Simulation summary

SnF4(001), reaction Sn(hfac)2* + 2 F* → Sn vacancy + SnF2(hfac)2(g) at a top Sn atom (originally bonded to 6 F), 1.65 nm² cell; rev-vdW-DF2//r²SCAN+rVV10 (remark: not checked against measurements); desorption energy of the etch product: 2.55 eV
beta-carborundum, F interstitial (F(i)), charge +1, defect conc. 1E20 cm-3, w/o free-carrier scattering; PBEsol (partly with r²SCAN force constants) + T-matrix and Boltzmann transport (remark: the same calculation in r2SCAN missed its lab check on dopants that give free carriers; the defect's scattering is probably a little low; from a small supercell, whose images affect the defect strongly; rough, as an atom is too loosely held to be harmonic); mean phonon-defect scattering rate (2 THz): 0.17 ns⁻¹; mean phonon-defect scattering rate (3 THz): 60 ns⁻¹; mean phonon-defect scattering rate (4 THz): 3.2 ns⁻¹; mean phonon-defect scattering rate (6 THz): 86 ns⁻¹; mean phonon-defect scattering rate (8 THz): 72 ns⁻¹; mean phonon-defect scattering rate (12 THz): 44 ns⁻¹
an interstitial N2 molecule in amorphous In-Ga-Zn oxide (In:Ga:Zn = 1:4:1), Fermi level at the conduction band minimum, against N2 gas; DD-PBE0 (remark: a learned potential made the glass; not checked against measurements; without dispersion); standard deviation over sites beside voids of the formation energy (charge 0): 0.49 eV
the reaction CHCH2CH2C* → CCH2CH2C* + H* on Ru(0001); RPBE//rev-vdW-DF2; activation barrier from the adsorbed reactant: 0.12 eV
hafnium zirconate (HfZrO4) (P-1), Zr-site Au (AuZr), chemically ordered alloy; r²SCAN with HSE06 band edges; zero phonon line (hole capture at charge -2): 3.30 eV; relaxation energy (hole capture at charge -2): 1.09 eV; mean phonon energy (hole capture at charge -2): 62 meV; lower bound on the Huang Rhys factor (hole capture at charge -2): 17.5; classical barrier to nonradiative capture (hole capture at charge -2): 1.12 eV; emission width at 300 K (hole capture at charge -2): 0.67 eV
adsorbed SiO on Si-terminated TaSi2(10-12); optB88-vdW//rev-vdW-DF2 (remark: the same calculation in rev-vdW-DF2 missed its lab check); adsorption energy (negative if bound): -2.58 eV; formation energy (against H2O(g), SiH4(g) and H2(g)): -1.35 eV
corundum (aluminium oxide), Al-site C adjacent to a missing O atom (CAl–VO), charge 0, spin 1/2, about C1 symmetry, nucleus: Al with 5 O at 1.85 to 2.00 Å and 1 C at 2.23 Å, 2.23 Å from the atom with the most spin; DD-PBE0 on HSE06 geometries (remark: this charge is never the stable one); net spin on the atom (in its Voronoi cell): 0.041 electrons
rutile titania, Pt interstitial (Pt(i)); DD-RSH-CAM (remark: this charge state isn't settled); distance from the Pt atom to its nearest neighbour, O (charge +4): 1.94 Å; distance from the Pt atom to its nearest neighbour, O (charge +2): 1.95 Å
germanium (100)-(2×1) surface with one OH group and one hydrogen atom per dimer and the groups lined up on one side of the row, band of the torsion of OH bonded to Ge (2 modes per cell), 1.3 nm² surface cell; GGA-PBEsol (remark: not checked against measurements); infrared intensity (per cell, field normal to the surface): 10 km/mol
Al(C2H5)Cl2* → Al(C2H5)Cl* + Cl* on the Al-terminated RuAl(100) surface; harmonic transition-state theory on optB88-vdW//rev-vdW-DF2 (remark: the same calculation in rev-vdW-DF2 missed its lab check on barriers); log10 of the forward rate constant in s⁻¹ (200 °C): 7.9; log10 of the forward rate constant in s⁻¹ (300 °C): 8.8; log10 of the forward rate constant in s⁻¹ (400 °C): 9.4; log10 of the backward rate constant in s⁻¹ (300 °C, per site at unit coverages): 12.0; log10 of the reaction probability per collision from the gas (300 °C): 0.0
amorphous In-Ga oxide (In:Ga = 2:1), In atom (bonded to 5 O at 2.08 to 2.21 Å), defect-free, quenched sample 1; LAK on r²SCAN geometries (remark: such values missed their lab check, which had only other elements; a learned potential made the glass); quadrupole coupling C_Q of ¹¹⁵In: 228 MHz
wurtzite GaN (P63mc), F on N's site, charge +1, spin 1/2, about Cs symmetry, nucleus: Ga with 4 N at 1.94 to 1.95 Å, 3.13 Å from the atom with the most spin, mean of 2 alike; r²SCAN on HSE06 geometries (remark: this charge is never the stable one; the isotropic part lacks core polarization; in a test radical the isotropic part was over 25% off the all-electron value); isotropic ⁶⁹Ga hyperfine coupling a: 75.5 MHz; axial ⁶⁹Ga hyperfine coupling b (A∥ = a + 2b): 3.11 MHz
C2H6(a) → C2H5(a) + H(a) on the Si-terminated (112) face of the tetragonal polymorph of MoSi2; RPBE//rev-vdW-DF2 (remark: the reactant is unbound in this method, so this means little); activation barrier from the adsorbed reactant: 1.54 eV
a-Ta2O5 with an OH site density of 4.7 sites/nm², reaction O-H* + Hf(NMe2)4 → O-Hf(NMe2)3* + HNMe2 (Hf(NMe2)4 = tetrakis(dimethylamido)hafnium) at a full inhibitor layer of acetylacetone (enol) (bound by Hacac + OH* → C5H7O2* + H2O; 3.1 per nm²), less one molecule per cell,, 10 Pa gas pressure, 1.27 nm² cell; transition-state theory on r²SCAN+rVV10 (remark: not checked against measurements; one patch of a glass that a learned potential made; other bonds change too; the slab has a lower form; with estimated vibrations); log10 of the reverse rate constant in s⁻¹ (250 °C): 8.1; log10 of the reaction probability per collision (250 °C): 0.0
gaseous ZrCl3I⁺, doublet, cation of: trichloroiodozirconium; ωB97X-D3(BJ); Hirshfeld charge on the Zr atom: 0.70 e; least positive Hirshfeld charge on one Cl atom: -0.06 e; most positive Hirshfeld charge on one Cl atom: -0.05 e; Hirshfeld charge on the I atom: 0.46 e; Hirshfeld spin population on the Zr atom: 0.00; lowest Hirshfeld spin population on one Cl atom: 0.00
a single Co adatom at a B step (with a triangular microfacet) of Co(0001); RPBE; energy at the step's foot relative to the terrace: -0.540 eV
atomic I adsorbed on Ru/Si-terminated CsCl-type RuSi(110) precovered with 2.9 Me-amd per nm², 1.7 nm² cell, Me-amd: N,N'-dimethylacetamidinate; rev-vdW-DF2 (remark: the layer rearranges into a higher form than its reference, and a lower one may exist); shortest bond from adsorbate I to surface Ru: 2.87 Å
α-quartz SiO2 (P3221), As on Si's site next to interstitial H, net spin 0 μB at charge +2 and 1 μB at charge +1; r²SCAN (remark: it has rearranged away from the named sites; one charge is never the lowest (negative U); the pair isn't bound at some charges; one vibration describes it poorly; such barriers missed their lab check, and real ones can be far lower); classical capture barrier from the configuration-coordinate curves (electron capture at charge +2): 1.91 eV; Marcus capture barrier (electron capture at charge +2): 0.28 eV; classical capture barrier from the configuration-coordinate curves (hole capture at charge +1): 0.59 eV; Marcus capture barrier (hole capture at charge +1): 0.10 eV
otherwise clean Si0.75Ge0.25(001)-(2×1) strained to the Si lattice constant (−1.0%), reaction H* + H* → H2(g) (recombinative desorption) at the two atoms of one dimer (Si-H and Si-H), 2.36 nm² supercell; rev-vdW-DF2//r²SCAN+rVV10 (remark: not checked against measurements; one random arrangement of the alloy); reaction energy (to the separated products): 1.74 eV; reaction energy (to the adsorbed products, before desorption): 1.67 eV; desorption energy of the gaseous product: 0.06 eV
AlFI2* → AlI2* + F* on the Al-terminated Al3Ta(110) surface; RPBE//rev-vdW-DF2; activation barrier from the adsorbed reactant: 0.66 eV; energy of the transition state relative to the gas-phase reactant: -1.07 eV
La2Rh2Cd (P4/mbm), r2SCAN structure; GGA-PBEsol; ballistic conductance per area (across the (001) plane): 0.376 ×10¹⁵ S/m²; ballistic conductance per area (across the (100) plane): 0.285 ×10¹⁵ S/m²; ballistic conductance per area (across the (110) plane): 0.271 ×10¹⁵ S/m²; ballistic conductance per area (across the (101) plane): 0.360 ×10¹⁵ S/m²; ballistic conductance per area (across the (111) plane): 0.349 ×10¹⁵ S/m²
gas-phase reaction CH3CH2SH + Si(CH3)(OSiH3)3 → CH4 + Si(OSiH3)3(SCH2CH3), second reactant: a molecular model of a methyl; surface modeled: a low-k organosilicate; ωB97X-D3(BJ); H-C distance (new bond in the first product): 1.10 Å; H-C Mayer bond order (new bond in the first product): 1.00; Si-S distance (new bond in the second product): 2.11 Å; Si-S Mayer bond order (new bond in the second product): 1.16; Hirshfeld charge on the Si at the reaction site in the second product: 0.52 e
wurtzite-type Ga0.75Sc0.25N with indium substituted on 2.08% of the cation sites, zero pressure, one Ga35Sc12InN48 SQS, single-domain state; HSE (remark: the same calculation in r2SCAN+rVV10 missed its lab check); piezoelectric constant d33: 8.2 pm/V; piezoelectric constant d31: -3.3 pm/V; piezoelectric constant d15: -3.2 pm/V; piezoelectric constant d33,f of a clamped film (along c): 5.31 pm/V
clean Cu(111), reaction [C5H7O2]* + Hf(NMe2)4 → NMe2* + [C5H7O2]Hf(NMe2)3* (Hf(NMe2)4 = tetrakis(dimethylamido)hafnium) at a full inhibitor layer of acetylacetone (enol) (bound by Hacac → C5H7O2* + ½ H2; 2.7 per nm²), less one molecule per cell,, 10 Pa gas pressure, 1.48 nm² cell; transition-state theory on rev-vdW-DF2//r²SCAN+rVV10 (remark: not checked against measurements; a product has no bond to the surface, and might desorb; from a constrained structure, not a true saddle; with estimated vibrations); log10 of the reverse rate constant in s⁻¹ (250 °C): 6.6
the gas-phase dissociative electron attachment e⁻ + AsH2(iPr) → AsH2⁻ + iPr; PBE0-D3(BJ)//ωB97X-D3(BJ) (remark: not checked against measurements); thermochemical threshold energy at 0 K: 1.20 eV
amorphous In-Zn-O with In:Zn = 1:3, hydroxyl's O at an O vacancy holding two H (charge +2); r²SCAN ΔSCF (remark: a learned potential made the glass); scatter (1σ) of the core-level O 1s binding-energy shift (over 4 sites): 0.12 eV
RhH(PF3)4 adsorbed on the Al/Rh termination of RhAl(110); detailed balance with unit sticking on r²SCAN+rVV10//rev-vdW-DF2 (remark: the same calculation in rev-vdW-DF2 missed its lab check on binding energies); log10 of the desorption rate constant in s⁻¹ (200 °C): 10.6; log10 of the desorption rate constant in s⁻¹ (300 °C): 11.8; log10 of the desorption rate constant in s⁻¹ (400 °C): 12.5
reaction [Fe(H2O)6]³⁺ + C2H3N4⁻ ⇌ [Fe(C2H4N4)(OH)(H2O)4]²⁺ + H2O in aqueous solution, ligand, in any protonation state: 3-amino-1,2,4-triazole; ωB97M-V/SMD//B3LYP-D4 with 12 explicit outer waters (remark: this method missed its lab check; the method's mean absolute error on like measurements is 1.8 log units); log10 of the binding constant at 25 °C: 12.6; standard Gibbs energy of reaction at 25 °C: -72.1 kJ/mol
HF-mediated hydrolytic cleavage of the Si–Br bond of SiH3-Br in water, 3 extra explicit H2O, [etchant] = 1 M, associative alternative to the lowest pathway found; ωB97M-V/C-PCM//B3LYP-D4 (remark: this method missed its lab check); Gibbs energy barrier at 25 °C (largest rise from the reactants or any minimum reached first): 43.5 kJ/mol
an isolated pair of neutral Mo and Bi atoms, lowest electronic state found, spin-unrestricted; scalar-relativistic r²SCAN; net number of unpaired spins (0.4 Å apart): 1; net number of unpaired spins (0.45 Å apart): 3; net number of unpaired spins (0.6 Å apart): 1; net number of unpaired spins (0.7 Å apart): 1; net number of unpaired spins (0.8 Å apart): 1; net number of unpaired spins (0.9 Å apart): 1
V_O near the Al2O3/GaN(0001) interface, depth 3.8 Å in a-Al2O3 from interface 2 with the N face (000-1) of GaN, site with 4 Al neighbours; r²SCAN (remark: one site in one model; one charge is only metastable; the glass itself may hold the carrier; not converged with the cell's size; a lower structure may be missing; the same calculation in HSE06 missed its lab check); transition level above valence band of GaN (+2/+1): 2.97 eV; transition level above valence band of GaN (+2/0): 2.79 eV
amorphous In-Ga-Zn-O (In:Ga:Zn = 1:3:2), O atom (bonded to 1 In, 1 Ga and 1 Zn; 2.99 Å from the defect) at an O vacancy (charge 0; the missing O was bonded to 1 In, 1 Ga and 2 Zn; nearest metals Ga at 1.5 Å, Zn at 1.5 Å, Zn at 2.3 Å, In at 2.7 Å and Ga at 3.4 Å); HSE06 on r²SCAN geometries (remark: such values missed their lab check; a learned potential made the glass); quadrupole coupling C_Q of ¹⁷O: 6.37 MHz